Calculated properties

Compound & Symmetry & Theory & Result \\
\hline
SrMg3Au2 & P6/mmm & r²SCAN & elastic tensor component C11 79.6 GPa; elastic tensor component C12 36.3 GPa; elastic tensor component C13 45.9 GPa; elastic tensor component C33 89.6 GPa; elastic tensor component C44 28.7 GPa \\
PuBr2Cl5 & C2/m & r2SCAN+rVV10 & volume per atom 33.1 Å³ per atom \\
SnAg3 & Pmm2 & r²SCAN & bulk elastic modulus 84 GPa \\
Fe3Ti2 & I4/mmm & r²SCAN & average net Bader charge per Ti atom 1.22 e; average net Bader charge per Fe atom -0.81 e \\
OsAg3I2F6 & C2/m & r²SCAN & hole effective mass at 2° from the normal to the ab plane 0.73 m_0; effective hole mass parallel to b 1.2 m_0; hole band mass in a direction inclined at 2° to [100] 2.9 m_0 \\
Zn5Pd & Cmmm & r²SCAN & ρλ product along the least favorable axis 9.32 ×10⁻¹⁶ Ω m² \\
SnH5C2PO3 & Cc & r2SCAN+rVV10 & elastic tensor component C11 46.8 GPa; elastic tensor component C12 4.2 GPa; elastic tensor component C13 17.3 GPa; elastic tensor component C22 28.5 GPa; elastic tensor component C23 8.3 GPa; elastic tensor component C33 27.6 GPa \\
ZnPdHf & Cmcm & r²SCAN & elastic tensor component C44 36.1 GPa; elastic tensor component C55 77.5 GPa; elastic tensor component C66 71.1 GPa \\
VPO4Cl & C2/c & HSE06 & maximum absolute site-projected moment within V spheres 0.79 Bohr magnetons \\
SnAlAg4 & P4/mmm & r²SCAN & E_f 0.04 eV/atom \\
Ga4CaSrO8 & Imm2 & r²SCAN & electron effective mass me* along the c direction 0.35 m_0; me* along b 0.35 m_0; a-axis electron effective mass 0.42 m_0 \\
InCuPdMg & F-43m & r²SCAN & volume per atom 16.2 Å³ per atom \\